We ran r²SCAN+rVV10 on the reaction Mo(cht)(CO)3 → C10H7MoO3* + H* (by C-H scission; Mo(cht)(CO)3 = tricarbonyl(cycloheptatriene)molybdenum) on clean platinum (111) surface (1.07 nm² cell) (remark: crowded by its periodic images; its electronic state is in doubt) and found that its Bader charge of the reacting Pt atom at the transition state is 0.06 e, its Bader charge of the reacting C atom at the transition state is -0.12 e and its Bader charge of the reacting H atom at the transition state is 0.03 e.